Computed values

Crystal	System	Theory	Remark	Result
hydroxyl-terminated α-Al₂O₃(0001) (15.3 μ-OH/nm²)	band of the bend of OH bonded to two Al (the higher in wavenumber of 2 such; 2 modes per cell) at the reacting site before the step O-SiMe3* + TiCl4 → O-TiCl3* + SiMe3Cl (earlier: SiMe3(NMe2) binds at O-H and loses NMe2 as HNMe2), 1.4 nm² surface cell	r2SCAN+rVV10	such values missed their lab check in r2SCAN+rVV10	lower end of the band's harmonic frequency range 949 cm-1; position of the band's highest-lying mode in the harmonic approximation 967 cm-1
Q³ α-cristobalite SiO₂(101) surface (4.9 SiOH nm⁻²)	band of the bend of CH bonded to two C and O (mixed with the umbrella of CH3 bonded to C; 6 modes per cell) at the reacting site after the step O-H* + Hf(OiPr)4 → O-Hf(OiPr)3* + iPrOH, 1.6 nm² surface cell	r2SCAN+rVV10	such values missed their lab check in r2SCAN+rVV10; the product may have lower forms	lower end of the band's harmonic frequency range 1346 cm-1; position of the band's highest-lying mode in the harmonic approximation 1368 cm-1; harmonic vibrational frequency for an electric field normal to the surface 1355 cm-1; band position (harmonic, electric vector parallel to the surface) 1360 cm-1
ZrO₂(1̄11) (monoclinic, clean surface)	band of the symmetric C-H stretch of CH3 bonded to Si (3 modes per cell) at the reacting site after the step SiMe3(NMe2) → SiMe3* + NMe2*, 1.3 nm² surface cell	r2SCAN+rVV10	such values missed their lab check in r2SCAN+rVV10; the product may have lower forms	lower end of the band's harmonic frequency range 3001 cm-1; position of the band's highest-lying mode in the harmonic approximation 3007 cm-1
bare Al(111)	band of the Al-Cl stretch of Cl bonded to Al and Mo (mixed with the motion of the slab's own bonds; the lower in wavenumber of 2 such; 2 modes per cell) at the reacting site after the step MoCl4* → MoCl3* + Cl* (earlier: MoCl5 dissociates at its bond to Cl), 1.1 nm² cell	r2SCAN+rVV10	such values missed their lab check in r2SCAN+rVV10; the product may have lower forms	lower end of the band's harmonic frequency range 366 cm-1; position of the band's highest-lying mode in the harmonic approximation 371 cm-1
OH-covered monoclinic HfO₂(1̄11) (2.3 terminal OH nm⁻², 2.3 bridging OH nm⁻²)	band of the symmetric Ga-C stretch of CH2 bonded to C and Ga (2 modes per cell) at the reacting site after the step O-H* + GaEt3 → O-GaEt2* + C2H6, 1.3 nm² surface cell	r2SCAN+rVV10	such values missed their lab check in r2SCAN+rVV10; the product may have lower forms; less sure, as it couples to atoms that were held	lower end of the band's harmonic frequency range 498 cm-1; position of the band's highest-lying mode in the harmonic approximation 513 cm-1; harmonic vibrational frequency for an electric field normal to the surface 498 cm-1; band position (harmonic, electric vector parallel to the surface) 504 cm-1
bare Ru(0001)	band of the C-H stretch of CH2 bonded to C and two Ru (the higher in wavenumber of 2 such; 2 modes per cell) at the reacting site after the step Et* → CH2=CH2* + H* (earlier: Et is adsorbed alone), 1.0 nm² cell	r2SCAN+rVV10	such values missed their lab check in r2SCAN+rVV10; the product may have lower forms	lower end of the band's harmonic frequency range 3109 cm-1; position of the band's highest-lying mode in the harmonic approximation 3122 cm-1
otherwise hydrogen-terminated Si(110) surface	band of the antisymmetric deformation of SiH3 bonded to Si (2 modes per cell) at the reacting site after the step SiH3CH3(g) → SiH3* + CH3* (at two bonded surface atoms (bare Si and bare Si)), 1.3 nm² surface cell	r2SCAN+rVV10	the product may have lower forms	lower end of the band's harmonic frequency range 936 cm-1; position of the band's highest-lying mode in the harmonic approximation 941 cm-1
bare MgO(100)	band of the antisymmetric deformation of CH3 bonded to Mg and Si (mixed with the antisymmetric deformation of CH3 bonded to N; antisymmetric deformation of CH3 bonded to Si; 3 modes per cell) at the reacting site after the step SiMe3(NMe2) → SiMe3* + NMe2*, 1.4 nm² cell	r2SCAN+rVV10	such values missed their lab check in r2SCAN+rVV10; the product may have lower forms	lower end of the band's harmonic frequency range 1446 cm-1; position of the band's highest-lying mode in the harmonic approximation 1457 cm-1